crystal & space group & system & theory & remark & density of states within about 0.2 eV of the Fermi level [states/eV per atom] \\
\hline
Al2C2Hf3Nb & #156 & (11-20) facet, 4.8 Å thick layer & DFT (r2SCAN) & - & 0.691 \\
Hf3In3Zr & #176 & (0001) facet, 12.5 Å thick layer & r2SCAN+SOC & - & 0.834 \\
Ta4Ru & I4/m & - & MGGAC & - & 0.576 \\
HfNb5Ta4 & #123 & (1 1 0) facet, 9.3 Å thick layer & DFT-PBEsol & doubtful & 1.398 \\
AlAu2Zn2 & - & (010)-cut slab, thickness: approx. 14 Å, indexing: ordered cell, substitution: Pd for outermost Au & DFT-PBEsol & doubtful: the cells may differ in a second way, such as a distortion that only some of them made, so their differences needn't come from the stated change & 0.315 \\
Al12Ni & #204 & (0 0 1) facet, 11.2 Å thick layer & DFT (r2SCAN) & doubtful & 0.375 \\
Ge2TaZr2 & #127 & (1 0 0) facet, 10.4 Å thick layer & hybrid DFT (HSE06) & - & 0.566 \\
MoIr2Al & P4/mmm & (110) surface, 4.0 Å film & HISS & - & 0.546 \\